DFT-r2SCAN predicts that CuZn2Ga8 in P4/mmm has a reflectance (450 nm) of 89 %, a reflectance (550 nm) of 88 %, a reflectance (633 nm) of 87 % and a reflectance (650 nm) of 87 %.